MgCdTe2 (Pmc21), Li on Cd's site / r2SCAN+rVV10 with HSE06 band edges (remark: further charges may be stable) / ZPL energy for electron capture by the 0 charge state 2.07 eV / relaxation energy for electron capture in charge state 0 0.36 eV / average phonon energy for electron capture in charge state 0 22 meV / Huang–Rhys factor (lower bound) for electron capture in the 0 charge state 16.0 / classical NMP barrier (e⁻ capture, initial charge state 0) 2.04 eV / luminescence peak if a centre of charge 0 captures an electron radiatively 1.71 eV
LaRh3Ga2 (P6/mmm), (10-10) surface, ending in LaRh over Ga / r2SCAN / work function Φ 3.5 eV
rutile SnO2 (P42/mnm), Al on Sn's site next to a vacancy of O / PBE0 / trap level E<sub>t</sub> − E<sub>v</sub> (+2/+1) 0.46 eV
LaAlO3, Li migration by the interstitial mechanism, rhombohedral, charge +1 / CCSD(T) embedded in RPA+ (remark: this method missed its lab check) / E<sub>mig</sub> for diffusion in three dimensions 0.65 eV
(NH4)3Ga2(PO4)3 (C2/c), (20-1) surface, ending in O over O, O and 3 H / r2SCAN / perpendicular relaxation of the outermost oxygen atoms away from the slab's central plane -0.06 Å
wurtzite ZnTe, antisite Zn on the Te sublattice, in the growth that favours it most / r2SCAN+rVV10 with HSE06 band edges / midgap formation energy 2.72 eV
rutile MoO<sub>2</sub>, neutral Mo-site vacancy, Mo-rich / r2SCAN+U / E<sub>form</sub> 5.0 eV
(001)-oriented tetragonal YPt<sub>2</sub>B<sub>2</sub>C surface (I4/mmm, No. 139), top layer half a plane of Pt, then B / r2SCAN / isotropic part of the surface stress tensor (positive for tension) 0.3 N/m
(10-1)-oriented monoclinic Ba<sub>2</sub>Cu<sub>2</sub>ThS<sub>5</sub> surface (C2/m, No. 12), top layer half a plane of Cu, then S and S, from the bulk band edges / HSE06 / valence band maximum below the vacuum level 5.5 eV
(110)-oriented orthorhombic BaZn<sub>5</sub> surface (Cmcm, No. 63), top layer Ba, then 2 Zn / r2SCAN / work function Φ 2.2 eV
(111)-oriented cubic perovskite CsGeBr<sub>3</sub> surface, top layer half a plane of Ge, then CsBr<sub>3</sub>, from the bulk band edges / r2SCAN+rVV10 / valence band maximum below the vacuum level 4.0 eV
(100)-oriented monoclinic Cr<sub>2</sub>TiTe<sub>4</sub> surface (C2/m, No. 12), top layer half a plane of Ti, then Te / r2SCAN+rVV10 / Ti magnetic moment (topmost sites, within atomic spheres) 1.45 μ_B / Cr magnetic moment (topmost sites, within atomic spheres) 3.33 μ_B
Sc6TeO12 (R-3), Te vacancy / r2SCAN with HSE06 band edges (remark: further charges may be stable) / FWHM at 300 K of the luminescence from electron capture by a centre of charge -5 0.68 eV
monoclinic In<sub>4</sub>(P<sub>2</sub>S<sub>6</sub>)<sub>3</sub> (P2<sub>1</sub>/c, No. 14) / HSE06 / calculated band gap of the monolayer 2.75 eV
zinc-blende GaSb (F-43m), Be on Ga's site next to interstitial H / HSE06 (remark: the host may rearrange around H_i(-1)) / pairing energy (Fermi energy at the conduction band edge, energy released on pairing) -0.03 eV
(01-12)-oriented rhombohedral PbNiF<sub>6</sub> surface (R-3, No. 148), top layer F, then 2 F, from the bulk band edges / HSE06 / E<sub>vac</sub> − E<sub>CBM</sub> 7.2 eV
benitoite-type KMgP<sub>3</sub>O<sub>9</sub>, O-site Cl, site 12l at 0.07 0.41 0.12 / HSE06 / trap level E<sub>t</sub> − E<sub>v</sub> (+1/-1) 4.15 eV / trap depth E<sub>c</sub> − E<sub>t</sub> (+1/-1) 2.87 eV
Bi2GeO5 (Cmc21), O vacancy, site 8b at 0.25 0.01 0.72, in the growth that favours it most / r2SCAN with HSE06 band edges (remark: further charges may be stable) / formation energy at the VBM for charge state +2 -3.51 eV / formation energy at the VBM for charge state +1 -0.73 eV / formation energy at the VBM for charge state 0 1.71 eV
ZnS (F-43m), Ca migration by the vacancy mechanism, zinc-blende, on Zn's site, paired with a vacancy of Zn, charge -2 / r2SCAN (remark: The r2SCAN search in 216 sites also met a path whose top is at only about 1.3 eV) / barrier to long-range migration in three dimensions 1.66 eV
rhombohedral CaZn(CO<sub>3</sub>)<sub>2</sub> (R-3, No. 148), O-site N, in the growth that favours it most / r2SCAN with HSE06 band edges (remark: further charges may be stable) / midgap formation energy 2.73 eV
Ti3TaO8 (P2), (111) surface, ending in O over O and O, from the bulk band edges / HSE06 / E<sub>vac</sub> − E<sub>CBM</sub> 4.4 eV
monoclinic GeSi<sub>2</sub>As<sub>3</sub> (C2/m, No. 12) / r2SCAN+rVV10 / geometric thickness of one layer (without vdW radii) 4.91 Å / bulk layer spacing d 7.01 Å / shortest distance between atoms in adjacent layers 3.64 Å
zinc-blende InP, La<sub>i</sub> diffusion, q = +3 / RPA+ on r2SCAN's orbitals / E<sub>mig</sub> for diffusion in three dimensions 0.88 eV
cubic Ba<sub>4</sub>Sb<sub>6</sub>O<sub>19</sub> (I23, No. 197), O-site vacancy, site 2a at 0 0 0 / DD-RSH-CAM (remark: further charges may be stable) / trap level E<sub>t</sub> − E<sub>v</sub> (+2/+1) 4.07 eV / trap depth E<sub>c</sub> − E<sub>t</sub> (+2/+1) 0.21 eV / trap level E<sub>t</sub> − E<sub>v</sub> (+1/0) 4.23 eV / trap depth E<sub>c</sub> − E<sub>t</sub> (+1/0) 0.05 eV
triclinic NaPr(SeO<sub>4</sub>)<sub>2</sub> (P-1, No. 2), O self-interstitial / r2SCAN with HSE06 band edges (remark: 4f levels left out) / trap level E<sub>t</sub> − E<sub>v</sub> (+2/+1) 0.44 eV / trap depth E<sub>c</sub> − E<sub>t</sub> (+2/+1) 5.34 eV / trap level E<sub>t</sub> − E<sub>v</sub> (+1/0) 2.26 eV / trap depth E<sub>c</sub> − E<sub>t</sub> (+1/0) 3.52 eV / trap level E<sub>t</sub> − E<sub>v</sub> (0/-1) 2.55 eV / trap depth E<sub>c</sub> − E<sub>t</sub> (0/-1) 3.23 eV
(10-11)-oriented rhombohedral Fe<sub>3</sub>CoSi<sub>4</sub> surface (R3, No. 146), top layer CoSi, then Si / r2SCAN / work function Φ 4.6 eV
diamond-cubic C, Ag<sub>i</sub> diffusion, q = 0, unpaired electrons: 3 / r2SCAN (remark: If the spin changes on the way, to 1 unpaired electrons, the barrier in r2SCAN could be as low as 4.51 eV; If the spin changes on the way, to 1 unpaired electrons, the barrier in HSE06 could be as low as 4.36 eV) / E<sub>mig</sub> for diffusion in three dimensions 6.19 eV
(110)-oriented tetragonal MgGa<sub>2</sub>SiN<sub>4</sub> surface (I-42m, No. 121), top layer MgSiN<sub>2</sub>, then N, from the bulk band edges / r2SCAN / E<sub>vac</sub> − E<sub>CBM</sub> 2.3 eV
Cu2CdSiSeS3 (Cm), Cr on Cu's site / r2SCAN with HSE06 band edges (remark: further charges may be stable) / FWHM at 300 K of the luminescence from electron capture by a centre of charge +1 0.23 eV
orthorhombic Ti<sub>3</sub>Sn<sub>2</sub>O<sub>10</sub> (Cmm2, No. 35), neutral Sn-site vacancy, site 2b at 0 0.5 0.49, Sn-rich / r2SCAN / formation energy without structural relaxation 12.77 eV / total magnetic moment change ΔM 2 μ_B
rhombohedral LiTaO<sub>3</sub>, vacancy-mediated N diffusion on the O sublattice, q = +1 / HSE06 (remark: this method missed its lab check) / activation energy for migration in the (0 0 1) plane 1.84 eV
orthorhombic Sr<sub>2</sub>ZnPdO<sub>5</sub> (Cmc2<sub>1</sub>, No. 36), O-site vacancy, site 4a at 0 0.36 0.68 / HSE06 (remark: further charges may be stable) / trap level E<sub>t</sub> − E<sub>v</sub> (+1/0) 0.92 eV / trap depth E<sub>c</sub> − E<sub>t</sub> (+1/0) 1.00 eV